Computed values

hydroxylated (-111) face of monoclinic-phase ZrO2 bearing 4.5 bridging OH groups per square nanometer, surface Zr atom (bonded to 6 O; 1.4 Å below the adsorbate-free surface's top heavy atom) beside intact adsorbed acetic acid, 0.75 nm⁻² coverage / r²SCAN on r²SCAN+rVV10 geometries (remark: at best metastable, as a reacted form is lower; a bond of the surface opens) / Bader charge of Zr (ground state): 2.64 e / Bader charge of Zr (with the core hole, counting its charge): 2.68 e